Computed values

Sn2Ni2ScLa(10-10) [#164], 3.8-Å-thick slab / HSE / computed band gap 0.00 eV
chalcopyrite magnesium silicon arsenide, Sb substituting for Mg (Sb_Mg), 1-in-16 replacement / r²SCAN / substitution energy 3.48 eV
Ni9PtFeMn [#38] / DFT-LDA / net moment 0.93 μB per atom
hexagonal close-packed titanium, substitutional Al (Al_Ti), 1-in-36 replacement / optPBE-vdW / substitution energy -0.93 eV
In6Ir [#123], Ag substituting for Ir (Ag_Ir), 1-in-4 replacement / HSE12s / density of states within about 0.4 eV of the Fermi level 0.424 states/eV per atom
Fe3Al2Si [P63/mmc], (10-10) surface, 4.1 Å film / r2SCAN+rVV10 (remark: doubtful: it includes the strain energy of another functional's geometry) / surface energy 2.15 J/m²
AuRbSe(1 0 0) [#63], 13.5-Å-thick slab / r²SCAN / surface energy 0.19 J/m²
ordered In3Se0.75S0.25 [#166] / r²SCAN / density of states within about 0.4 eV of the Fermi level 0.357 states/eV per atom / energy of mixing from In3Se and In3S in the R-3m structure 2.110 meV/atom
Cu2AgAu4 [#55], Pd substituting for Au (Pd_Au) (12-fold site), 1-in-16 replacement / vdW-DF-cx (remark: doubtful: it includes the strain energy of another functional's geometry) / substitution energy -0.22 eV
GaBa4(1 0 1) [#87], 11.6-Å-thick slab / r²SCAN / mean distance to the nearest neighbour 3.319 Å / distance between the film's outermost nuclei 11.28 Å / shortest distance between two atoms 3.254 Å
VWTa2S8 [#187], Bi substituting for Ta (Bi_Ta), 1-in-6 replacement / TM (remark: doubtful: the cells may be in different spin or electronic states, so their differences needn't come from the stated change) / spin polarisation near the Fermi level -9.33 % / net spin moment of the cell 1.839 μB
Zr2HfSe3Te3 [#8], two-dimensional crystal, layer count 2 / mBEEF / density of states within about 0.2 eV of the Fermi level 0.153 states/eV per atom
ordered Mg0.5Cd0.25Zn0.25S [#121] / HSE / lattice constant a 5.678 Å / lattice constant c 11.22 Å
chalcopyrite cadmium tin phosphide, Se substituting for Sn (Se_Sn), 1-in-8 replacement / DFT-LDA (remark: doubtful: it includes the strain energy of another functional's geometry) / substitution energy 2.16 eV
PbHfO3 (lead hafnate) [#11], Sb substituting for Pb (Sb_Pb), 25% Sb-doped / r²SCAN / lattice constant a 5.363 Å / lattice constant b 3.390 Å / lattice constant c 8.130 Å / mean distance from the doped site to its 4 nearest neighbours 2.094 Å / change in volume per atom -3.159 %
CsAuCdSe2 [C2/m], neutral Cd-on-Au antisite, 30-atom cell, from the pure elements / SCAN+rVV10 (remark: doubtful: it includes the strain energy of another functional's geometry) / defect formation energy 0.84 eV
Ta2O5 (tantalum pentoxide) [#65], Mn substituting for Ta (Mn_Ta), 1-in-12 replacement / GGA-PBEsol / net spin moment of the cell 2 μB / largest spin moment on one atom 1.801 μB
NbZr3S8 [#166] / r2SCAN+rVV10 / lattice constant a 7.199 Å / lattice constant c 17.89 Å / density 3.865 g/cm³ / mean distance to the nearest neighbour 2.516 Å / mean spacing of the layers 5.965 Å
BaTb2PdO5 [P4/mbm] / HSE / largest spin moment on one atom 5.883 μB
Co9NbTa2 [#166] / MACE-MPA-0 (machine-learned potential) / energy of formation -0.21 eV per atom
ZrY14La [#123], neutral interstitial Zr (Zr_i), 32-atom supercell / r2SCAN+SOC / density of states within about 0.4 eV of the Fermi level 1.414 states/eV per atom
ordered Hf0.75Zr0.25C [#123], Sc substituting for Hf (Sc_Hf) (site 1 of 2), 1-in-12 replacement / OFR2 / density of states within about 0.4 eV of the Fermi level 0.167 states/eV per atom
WNb2Si2 [#127] / r2SCAN+SOC / density of states within about 0.2 eV of the Fermi level 0.519 states/eV per atom
BiCaO2I [#63], S substituting for O (S_O), 1-in-12 replacement / HSE (remark: doubtful: it includes the strain energy of another functional's geometry) / substitution energy 3.08 eV
Sn2InPd2Au(10-10) [#164], 11.9-Å-thick slab / r²SCAN / surface energy 0.63 J/m²
PdTi4S8 [#12] / rev-vdW-DF2 / density of states within about 0.4 eV of the Fermi level 0.380 states/eV per atom
NaSnBr3 (sodium tin bromide) [#36] / rVV10 / mean electron mass 0.57 electron masses
RhCr8 [#139] / r²SCAN / volume 11.7 Å³ per atom
anti-ReO3-type sodium nitride, P substituting for N (P_N), 1-in-8 replacement / PBEsol+D3(BJ) / density of states within about 0.4 eV of the Fermi level 0.581 states/eV per atom
Ag2HgGeSe2Te2 [Fmm2], (110) surface, 9.2 Å film / r²SCAN / computed band gap 1.18 eV
gamma-InSe [R3m], Li substituting for In (site 1 of 2), 12.5% Li / HSE06+D3(BJ) / computed widest gap near the Fermi level 0.731 eV / computed gap between filled and empty levels 0.731 eV [lab value: undoped InSe (γ, R3m): band gap 1.25 eV (single crystal, 298 K, PL peak energy, exfoliated multilayer flake about 20 nm thick, photoluminescence)]
SnFeRuZr [#216], neutral Fe antisite on the Sn site (Fe_Sn), 32-atom supercell / DFT-LDA (remark: doubtful: the moment doesn't fit the electron count, so bands are partly filled on this k-mesh) / net spin moment of the cell 4.228 μB / largest spin moment on one atom 2.948 μB